Hg₂Ta₃Sc₂C₄ (R3̄m), (0001) surface / DFT-r2SCAN / surface energy: 0.70 J m-2
Ta₂K₄Se₉ (P1̄) / DFT-r2SCAN / shear modulus G: 7 GPa / E-modulus: 17 GPa